We ran r2SCAN+rVV10 with HSE06 band edges on V(S) in cinnabar (mercuric sulfide) (remark: further charges may be stable) and found that its (2+/0) charge transition level above the VBM is 0.63 eV and its (2+/0) charge transition level below the CBM is 1.58 eV.
When orthorhombic LaAuGa2 (space group #63) is calculated with r2SCAN, the absolute value of the nuclear quadrupole coupling constant of gold is 31.9 MHz and the highest pure quadrupole resonance frequency of gold is 17.2 MHz.
We ran r2SCAN on monoclinic MgIn5 (space group #12) and found that its hull distance is 29 meV atom⁻¹.
We ran r2SCAN on Ca3Ga2Ge3O12 (space group Ia-3d) (at 300 K) and found that its frequency below which phonons contribute 50% of κL is 55 cm^-1 and its frequency below which phonons contribute 90% of κL is 151 cm^-1.
We ran r2SCAN on the 197Au Mössbauer spectrum of CaAu2ZnAl (space group I-4m2) and found that its quadrupole splitting (QS) at the Au site is -1.55 mm/s, its principal component of the electric field gradient at the gold site is -14.1 ×10²¹ V/m² and its electric field gradient asymmetry η at the gold nucleus is 0.51.
We ran r2SCAN+rVV10 on monolayer SnO on W(111) (remark: the sheet didn't stay whole) and found that its ΔE_vac on adding the sheet is -0.308 eV.
When the rhombohedral BiFeO3(11-20)/tetragonal SnO2(100) interface is calculated with r2SCAN+rVV10, the work of separation W_sep is 2.18 J/m² and the interface dipole potential is -2.33 eV.
We ran HSE06+SOC on p-type conduction in monoclinic FePS (space group #14) and found that its max. power factor/τ (T = 300 K) is 11 ×10¹⁰ W/(m K² s), its max. power factor/τ (T = 600 K) is 30 ×10¹⁰ W/(m K² s) and its max. power factor/τ (T = 900 K) is 46 ×10¹⁰ W/(m K² s).
When Cs4KLiGa2F12 (space group R-3m) is calculated with r2SCAN, the hole Fröhlich coupling constant is 34.8.
When the 189Os Mössbauer spectrum of NaTlOsBr6 (space group P-31c) is calculated with r2SCAN+rVV10, the Os isomer shift relative to a ¹⁸⁹Ir source is 1.10 mm/s, the Os Mössbauer quadrupole coupling constant e²qQ is -26.35 mm/s, the principal component of the electric field gradient at the osmium site is -37.0 ×10²¹ V/m² and the electric field gradient asymmetry η at the osmium nucleus is 0.00.
We ran HSE06 on Te(Sb) in monoclinic Sb2Se3 (antimony triselenide) (space group #12) (on the 4i (0.3, 0, 0.86) site) (remark: further charges may be stable) and found that its (+/-) charge transition level above the VBM is 0.77 eV and its (+/-) charge transition level below the CBM is 0.06 eV.
When RbAuSe2S (space group C2/c) is calculated with r2SCAN+rVV10, the absolute value of the nuclear quadrupole coupling constant of gold is 648 MHz and the highest pure quadrupole resonance frequency of gold is 324 MHz.
We ran HSE06 on Al(i) in chalcopyrite InAlAs2 and found that its (0/-) charge transition level above the VBM is 1.56 eV and its (0/-) charge transition level below the CBM is 0.08 eV.
When MnPd7Bi2As2 (space group I4/mmm) is calculated with r2SCAN+SOC, the anisotropy constant K is -0.11 MJ/m³ and the magnetic anisotropy energy (MAE) is -0.16 meV per magnetic atom.
When HfPtZn2 (space group Cmcm) is calculated with r2SCAN, the electric field gradient asymmetry η at the hafnium nucleus is 0.64, the principal component of the electric field gradient at the platinum site is -10.7 ×10²¹ V/m² and the electric field gradient asymmetry η at the platinum nucleus is 0.61.
We ran r2SCAN+SOC on tetragonal Cr2FeIr9 (space group #123) and found that its mL(Fe) with spins along the a direction is 0.089 μ_B.
When the cubic LaSb(100)/spinel ZnAl2S4(100) interface is calculated with r2SCAN+rVV10, the smallest cross-interface atomic separation is 2.50 Å and the interface dipole potential is -0.68 eV.
When tetragonal Sc3MnCo2 (space group #123) is calculated with r2SCAN, the principal component of the electric field gradient at the manganese site is 1.91 ×10²¹ V/m², the electric field gradient asymmetry η at the manganese nucleus is 0.00, the absolute value of the nuclear quadrupole coupling constant of manganese is 15.2 MHz, the highest pure quadrupole resonance frequency of manganese is 4.56 MHz, the principal component of the electric field gradient at the cobalt site is 0.73 ×10²¹ V/m² and the electric field gradient asymmetry η at the cobalt nucleus is 0.00.
We ran r2SCAN on orthorhombic MnNi14Ir (space group #38) and found that its principal component of the electric field gradient at the iridium site is 1.55 ×10²¹ V/m² and its electric field gradient asymmetry η at the iridium nucleus is 0.30.
When Ca2Pd4AuAs3 (space group P-4m2) is calculated with r2SCAN, the absolute value of the nuclear quadrupole coupling constant of gold is 57.8 MHz and the highest pure quadrupole resonance frequency of gold is 28.9 MHz.
We ran r2SCAN on tetragonal HfZrSi2O8 (space group #119) and found that its h⁺ polaron eff. mass is 8.4 mₑ.
When hexagonal Hf6IrSe2 (space group #189) is calculated with r2SCAN, the principal component of the electric field gradient at the iridium site is 26.7 ×10²¹ V/m², the electric field gradient asymmetry η at the iridium nucleus is 0.00, the absolute value of the nuclear quadrupole coupling constant of iridium is 526 MHz and the highest pure quadrupole resonance frequency of iridium is 263 MHz.
We ran r2SCAN on In12GaSn3 (space group P4/mmm) and found that its hull distance is 74 meV atom⁻¹.
We ran r2SCAN+U on CuFe2F8·2H2O (space group C2/c) and found that its electron effective mass along a is 7.5 mₑ and its electron effective mass along the b axis is 32 mₑ.